First-principles data

Crystal  System  Functional  Remark  Result
wet-etch step in which aqueous OH⁻ cleaves the Ge-H bond of the Ge cluster model GeH(GeH3)2-H  1 further explicit water, etchant at 1 mol/L, direct path with no adduct  ωB97M-V/C-PCM//B3LYP-D4  this method missed its lab check; with so few waters the separated reactants lie too high, so the etchant seems too reactive  complexation free energy at 25 °C (reactant complex minus separated reactants) 31.3 kJ mol⁻¹; Gibbs free energy of the intermediate (bond cleaved, new group on the central atom) relative to the separated reactants at 25 °C 79.3 kJ mol⁻¹; G(TS2) − G(separated reactants) for H transfer at 25 °C 87.6 kJ mol⁻¹; relative Gibbs energy of the post-reaction complex (25 °C, separated reactants as zero) 12.1 kJ mol⁻¹
Ge(SiH3)(OH)2–SiH3 + H2O (aqueous Ge–Si cleavage assisted by NH3, SiGe cluster model)  1 M etchant, 3 more waters treated explicitly, associative channel  PBE0-D3(BJ)/SMD//B3LYP-D4  this method missed its lab check  complexation free energy at 25 °C (reactant complex minus separated reactants) 9.7 kJ mol⁻¹; Gibbs free energy of the first intermediate (adduct) relative to the separated reactants at 25 °C 47.7 kJ mol⁻¹; Gibbs free energy change at 25 °C from the separated reactants to the second intermediate, with the bond broken and a new group bonded to the central atom 101.3 kJ mol⁻¹; Gibbs free energy of TS3 (H transfer) relative to the separated reactants at 25 °C 103.3 kJ mol⁻¹; relative Gibbs energy of the post-reaction complex (25 °C, separated reactants as zero) 0.3 kJ mol⁻¹
Si–O bond-breaking reaction of H3PO4 with the tin silicate cluster Si(OH)3-OSn(OH)3 in water  1 M etchant, 3 more waters treated explicitly, associative channel  LC-ωPBE-D3(BJ)/SMD//B3LYP-D4  this method missed its lab check; includes the metal's uptake of water; the metal may hold too few waters; forms with a further bridge, which can be much lower, were left out  complexation free energy at 25 °C (reactant complex minus separated reactants) -37.9 kJ mol⁻¹; relative Gibbs energy of TS1 (Si-O formation, 25 °C, separated reactants taken as zero) -3.2 kJ mol⁻¹; Gibbs free energy of the first intermediate (adduct) relative to the separated reactants at 25 °C -11.0 kJ mol⁻¹; G(TS2) − G(separated reactants) for H transfer at 25 °C -4.7 kJ mol⁻¹; ΔG of the second intermediate vs. separated reactants (adduct, 25 °C) -6.5 kJ mol⁻¹; Gibbs free energy of the third intermediate (adduct) relative to the separated reactants at 25 °C 11.1 kJ mol⁻¹
the aqueous cleavage of the Si-N bond of Si(OSiH3)2(NH2)-NHSiH3 (a cluster model of silicon oxynitride) by HF with H3O⁺  3 further explicit waters, etchant at 1 mol/L, its parts already together, associative path  LC-ωPBE-D3(BJ)/SMD//B3LYP-D4  this method missed its lab check  complexation free energy at 25 °C (reactant complex minus separated reactants) -12.6 kJ mol⁻¹; Gibbs free energy of the first transition state (Si-F bond formation and 2 H transfers) relative to the separated reactants at 25 °C 3.8 kJ mol⁻¹; Gibbs free energy of the first intermediate (adduct) relative to the separated reactants at 25 °C -46.9 kJ mol⁻¹; G(TS2) − G(separated reactants) for H transfer at 25 °C -31.1 kJ mol⁻¹; ΔG of the second intermediate vs. separated reactants (adduct, 25 °C) -55.1 kJ mol⁻¹; Gibbs free energy of TS3 (Si-O bond formation) relative to the separated reactants at 25 °C -37.9 kJ mol⁻¹
Ge-Si bond breaking by F⁻(aq) in SiGe modeled as a GeHF2-SiH3 cluster  1 M etchant, 3 more waters treated explicitly, associative channel  ωB97M-V/C-PCM//B3LYP-D4  this method missed its lab check  complexation free energy at 25 °C (reactant complex minus separated reactants) 17.8 kJ mol⁻¹; Gibbs free energy of the first intermediate (adduct) relative to the separated reactants at 25 °C -5.3 kJ mol⁻¹; Gibbs energy at 25 °C of the second transition state, where the germanium–oxygen bond forms, referenced to infinitely separated reactants 44.0 kJ mol⁻¹; ΔG of the second intermediate vs. separated reactants (adduct, 25 °C) 43.3 kJ mol⁻¹; ΔG‡ for Ge-Si bond cleavage via TS3 measured from the separated reactants at 25 °C 133.7 kJ mol⁻¹; INT3 free energy at 25 °C referenced to infinitely separated reactants (after bond scission, with a new group on the reaction center) 119.5 kJ mol⁻¹
rupture of the Si–N linkage of Si(NH2)3–NH2 (a molecular model of silicon nitride) by HF and H3O⁺ acting together in water  3 additional explicit water molecules, 1 M preassociated etchant, associative pathway  ωB97M-V/C-PCM//B3LYP-D4  this method missed its lab check  complexation free energy at 25 °C (reactant complex minus separated reactants) -48.9 kJ mol⁻¹; relative Gibbs energy of TS1 (Si-O formation, 25 °C, separated reactants taken as zero) -41.4 kJ mol⁻¹; Gibbs free energy of the first intermediate (adduct) relative to the separated reactants at 25 °C -80.9 kJ mol⁻¹; G(TS2) − G(separated reactants) for H transfer at 25 °C -65.0 kJ mol⁻¹; ΔG of the second intermediate vs. separated reactants (adduct, 25 °C) -106.6 kJ mol⁻¹; free energy at 25 °C of the third activated complex (2 hydrogen transfers) with the separated reactants taken as zero -92.2 kJ mol⁻¹
aqueous cleavage of the Si-O bond of Si(OH)-O at a corner of the prism Si6O9, on the edge between its two triangles, whose other corners bear H (a cluster model of SiO2) by OH⁻  1 M etchant, 3 more waters treated explicitly, associative channel  r2SCAN-D4/SMD//B3LYP-D4  this method missed its lab check  complexation free energy at 25 °C (reactant complex minus separated reactants) -31.3 kJ mol⁻¹; ΔG at 25 °C from the separated reactants to the first transition state (Si–O bond formation with hydrogen transfer) 34.2 kJ mol⁻¹; free energy of the adduct intermediate relative to the isolated reactants at 25 °C -10.3 kJ mol⁻¹; Gibbs energy at 25 °C of the second transition state, where the silicon–oxygen bond breaks, referenced to infinitely separated reactants 23.3 kJ mol⁻¹; relative Gibbs energy of the post-reaction complex (25 °C, separated reactants as zero) -42.3 kJ mol⁻¹
rupture of the Si–O bond of the HSQ model compound SiH(OH)2–OSiH3 by the F⁻ anion in aqueous media  1 M etchant, 3 more waters treated explicitly, associative channel  LC-ωPBE-D3(BJ)/SMD//B3LYP-D4  this method missed its lab check  complexation free energy at 25 °C (reactant complex minus separated reactants) 20.7 kJ mol⁻¹; relative Gibbs energy of TS1 (Si-F formation, 25 °C, separated reactants taken as zero) 44.0 kJ mol⁻¹; free energy of the adduct intermediate relative to the isolated reactants at 25 °C 31.5 kJ mol⁻¹; Gibbs energy at 25 °C of the second transition state, where the silicon–oxygen bond breaks, referenced to infinitely separated reactants 62.9 kJ mol⁻¹; relative Gibbs energy of the post-reaction complex (25 °C, separated reactants as zero) 41.9 kJ mol⁻¹
aqueous Si-N scission of Si(NHSiH3)3-NH2 (SiN cluster model) by 2 HF  3 additional explicit water molecules, 1 M preassociated etchant, associative pathway  r2SCAN-D4/SMD//B3LYP-D4  this method missed its lab check  complexation free energy at 25 °C (reactant complex minus separated reactants) -14.3 kJ mol⁻¹; relative Gibbs energy of TS1 (Si-F formation, 25 °C, separated reactants taken as zero) 8.9 kJ mol⁻¹; free energy of the adduct intermediate relative to the isolated reactants at 25 °C -46.1 kJ mol⁻¹; Gibbs energy at 25 °C of the second transition state, where the silicon–nitrogen bond breaks, referenced to infinitely separated reactants -21.8 kJ mol⁻¹; relative Gibbs energy of the post-reaction complex (25 °C, separated reactants as zero) -97.8 kJ mol⁻¹
Ge(OH)3–OGeH3 + H3O⁺(aq) (Ge–O acid hydrolysis, GeO2 cluster model)  1 M etchant, 3 more waters treated explicitly, associative channel  ωB97M-V/SMD//B3LYP-D4  this method missed its lab check; probably too high, as the hydronium must stay beside the bond  complexation free energy at 25 °C (reactant complex minus separated reactants) 33.1 kJ mol⁻¹; ΔG at 25 °C from the separated reactants to the first transition state (Ge–O bond formation with hydrogen transfer) 37.8 kJ mol⁻¹; free energy of the adduct intermediate relative to the isolated reactants at 25 °C 33.6 kJ mol⁻¹; G_rel of the second TS (Ge–O bond rupture with 2 H transfers, 25 °C, isolated reactants = 0) 54.0 kJ mol⁻¹; relative Gibbs energy of the post-reaction complex (25 °C, separated reactants as zero) 35.2 kJ mol⁻¹
reaction of SiF3–OSi(OH)2F (model compound for SiO2) with HF and the H3O⁺ ion that cleaves the Si–O linkage in water  3 additional explicit water molecules, 1 M preassociated etchant, associative pathway  ωB97M-V/C-PCM//B3LYP-D4  this method missed its lab check  complexation free energy at 25 °C (reactant complex minus separated reactants) 36.4 kJ mol⁻¹; ΔG at 25 °C from the separated reactants to the first transition state (Si–F bond formation with hydrogen transfer) 61.9 kJ mol⁻¹; Gibbs free energy of the first intermediate (adduct) relative to the separated reactants at 25 °C 39.3 kJ mol⁻¹; Gibbs energy at 25 °C of the second transition state, where the silicon–oxygen bond forms, referenced to infinitely separated reactants 62.6 kJ mol⁻¹; ΔG of the second intermediate vs. separated reactants (adduct, 25 °C) 54.9 kJ mol⁻¹; Gibbs free energy of the third intermediate (adduct) relative to the separated reactants at 25 °C 44.4 kJ mol⁻¹
aqueous cleavage of the B-N bond of B(OH)2-NHBH2 (a cluster model of boron nitride) by HF  1 M etchant, 3 more waters treated explicitly, associative channel  ωB97M-V/C-PCM//B3LYP-D4  this method missed its lab check  complexation free energy at 25 °C (reactant complex minus separated reactants) 21.6 kJ mol⁻¹; ΔG at 25 °C from the separated reactants to the first transition state (B–F bond formation with hydrogen transfer) 65.6 kJ mol⁻¹; Gibbs free energy of the first intermediate (adduct) relative to the separated reactants at 25 °C 43.8 kJ mol⁻¹; G(TS2) − G(separated reactants) for H transfer at 25 °C 71.8 kJ mol⁻¹; ΔG of the second intermediate vs. separated reactants (adduct, 25 °C) 43.1 kJ mol⁻¹; relative Gibbs energy of the post-reaction complex (25 °C, separated reactants as zero) -16.7 kJ mol⁻¹